Within r2SCAN + spin-orbit coupling, C$_{12}$H$_{10}$N$_{4}$ (No. 14) is found to have a valence-band spin splitting of 0.00 meV, a valence-band linear Rashba/Dresselhaus spin-splitting coefficient of 0.00 eV Å, a CB spin splitting of 0.00 meV and a coefficient α of the linear-in-k spin splitting in the conduction band of 0.00 eV Å.
Within r2SCAN + spin-orbit coupling, As1 F5 Tl2 (No. 63) is found to have a valence-band spin splitting of 0.00 meV, a valence-band linear Rashba/Dresselhaus spin-splitting coefficient of 0.00 eV Å, a CB spin splitting of 0.00 meV and a coefficient α of the linear-in-k spin splitting in the conduction band of 0.00 eV Å.
Within r2SCAN + spin-orbit coupling, S2 Sb2 Se1 (No. 166) is found to have a valence-band spin splitting of 0.00 meV, a valence-band linear Rashba/Dresselhaus spin-splitting coefficient of 0.00 eV Å, a CB spin splitting of 0.00 meV and a coefficient α of the linear-in-k spin splitting in the conduction band of 0.00 eV Å.
Sc$_{2}$O$_{3}$ (scandia) (No. 148) was studied in r2SCAN + spin-orbit coupling, where its valence-band spin splitting equals 0.00 meV, its valence-band linear Rashba/Dresselhaus spin-splitting coefficient equals 0.00 eV Å, its CB spin splitting equals 0.00 meV and its coefficient α of the linear-in-k spin splitting in the conduction band equals 0.00 eV Å.
Within r2SCAN + spin-orbit coupling, Bi1 Ca1 Cl1 O2 (No. 11) is found to have a valence-band spin splitting of 0.00 meV, a valence-band linear Rashba/Dresselhaus spin-splitting coefficient of 0.00 eV Å, a CB spin splitting of 0.00 meV and a coefficient α of the linear-in-k spin splitting in the conduction band of 0.00 eV Å.
Within r2SCAN + spin-orbit coupling, C$_{6}$H$_{15}$Cu$_{6}$NS$_{5}$ (No. 2) is found to have a valence-band spin splitting of 0.00 meV, a valence-band linear Rashba/Dresselhaus spin-splitting coefficient of 0.00 eV Å, a CB spin splitting of 0.00 meV and a coefficient α of the linear-in-k spin splitting in the conduction band of 0.00 eV Å.
C$_{6}$H$_{10}$O$_{3}$N$_{2}$·H$_{2}$O (No. 1) was studied in r2SCAN + spin-orbit coupling, where its valence-band spin splitting equals 0.00 meV and its CB spin splitting equals 0.00 meV.
C$_{10}$H$_{10}$N$_{4}$O$_{4}$S$_{2}$ (No. 14) was studied in r2SCAN + spin-orbit coupling, where its valence-band spin splitting equals 0.00 meV, its valence-band linear Rashba/Dresselhaus spin-splitting coefficient equals 0.00 eV Å, its CB spin splitting equals 0.00 meV and its coefficient α of the linear-in-k spin splitting in the conduction band equals 0.00 eV Å.
CsBa2Zn2F9 (R3m) was studied in r2SCAN + spin-orbit coupling, where its valence-band spin splitting equals 0.00 meV and its CB spin splitting equals 0.00 meV.
Within r2SCAN + spin-orbit coupling, Al2 O6 U1 (No. 12) is found to have a valence-band spin splitting of 0.00 meV, a valence-band linear Rashba/Dresselhaus spin-splitting coefficient of 0.00 eV Å, a CB spin splitting of 0.00 meV and a coefficient α of the linear-in-k spin splitting in the conduction band of 0.00 eV Å.
Within r2SCAN + spin-orbit coupling, C16H22O10Pb2 (P-1) is found to have a valence-band spin splitting of 0.00 meV, a valence-band linear Rashba/Dresselhaus spin-splitting coefficient of 0.00 eV Å, a CB spin splitting of 0.00 meV and a coefficient α of the linear-in-k spin splitting in the conduction band of 0.00 eV Å.
Within r2SCAN + spin-orbit coupling, C$_{14}$H$_{13}$N$_{3}$O$_{7}$ (No. 2) is found to have a valence-band spin splitting of 0.00 meV, a valence-band linear Rashba/Dresselhaus spin-splitting coefficient of 0.00 eV Å, a CB spin splitting of 0.00 meV and a coefficient α of the linear-in-k spin splitting in the conduction band of 0.00 eV Å.